Simulation summary

Task: estimate the r2SCAN result for monoclinic Mg6TeSe5 (No. 12).
Answer: Debye temperature Θ_D from the average sound velocity 375.0 K

Task: estimate the PBEsol+DMFT result for a neutral vacant Fe site in tetragonal FeAlSi (No. 107) (periodic cell with 27 atoms).
Answer: maximum dynamically screened moment of a d shell in the paramagnetic state 0.643 μ_B and instantaneous d-shell moment (maximum over sites) 1.701 μ_B

Task: estimate the r2SCAN result for triclinic Cu4In2Al2S6TeSe (No. 1).
Answer: cell volume per atom 21.1 Å³/atom

Task: estimate the PBEsol result for a neutral vacant Mn site in a sheet of TaMnTe2 (32-atom host supercell, chemical potentials taken from the elemental phases).
Answer: defect formation enthalpy ΔH_f 0.61 eV

Q: What does r2SCAN give for tetragonal Ba5Ga (No. 123)?
A: The cell volume per atom is 54.6 Å³/atom.

Q: What does PBEsol give for the (100) surface of SrAuIn (Pnma) (15.3 Å film)?
A: The work function is 3.82 eV.

Q: What does PBEsol give for the (100) face of monoclinic Zr6B2CS3 (No. 12) (15.0 Å thick film)?
A: The D(E) averaged from about 0.2 eV below to about 0.2 eV above E_F is 0.302 states/eV per atom.

Task: estimate the HSE03 result for monoclinic MnZrS3 (No. 11).
Answer: maximum local spin moment 4.396 μ_B

Task: estimate the HSE06 result for the (10-10) surface of CaLa2Ag6 (P6/mmm) (14.3 Å film).
Answer: D(E) averaged from about 0.2 eV below to about 0.2 eV above E_F 0.606 states/eV per atom

Q: What does HSE06 give for the (100) face of tetragonal WZnAl2 (No. 119) (5.5 Å thick film)?
A: The D(E) averaged from about 0.2 eV below to about 0.2 eV above E_F is 0.460 states/eV per atom.

Task: estimate the PET-OMAD-S (machine-learned potential) result for the (110) face of orthorhombic gallium monoxide (No. 44) (11.5 Å thick film).
Answer: surface formation energy 1.76 J/m2

Q: What does HISS give for the (010) face of monoclinic GeSi5 (No. 13) (10.9-Å-thick slab passivated with hydrogen) (remark: doubtful: the cell's symmetry or starting geometry may have kept it from a lower structure)?
A: The valence band maximum below the vacuum level is 5.57 eV.